{"formula": "InCs2H5", "sg": "P4/mmm", "case": "+2% strain along [110], no Poisson relaxation", "xc": "r2SCAN meta-GGA", "harmonic mean of the directional hole effective masses [m_0]": 0.839, "total energy per atom referenced to zero strain [meV per atom]": 0.363, "axial stress under uniaxial loading (tensile positive) [GPa]": 0.417}
{"formula": "AlIn2N3", "sg": "P3m1", "case": "+0.5% uniaxial strain parallel to [0001]", "xc": "DFT (PBEsol)", "harmonic mean of the directional hole effective masses [m_0]": 0.207, "total energy per atom referenced to zero strain [meV per atom]": 0.211, "axial stress under uniaxial loading (tensile positive) [GPa]": 1.219}
{"formula": "Sn5MgO6", "sg": "P4mm", "xc": "DFT-LDA", "harmonic mean of the directional hole effective masses [m_0]": 1.249}
{"formula": "ordered W0.5Mo0.5S0.5Se1.5", "sg": "Pm", "case": "-0.8% uniaxial strain parallel to [010]", "xc": "r2SCAN+D3(BJ)", "harmonic mean of the directional hole effective masses [m_0]": 0.865, "total energy per atom referenced to zero strain [meV per atom]": 0.841, "axial stress under uniaxial loading (tensile positive) [GPa]": -1.613}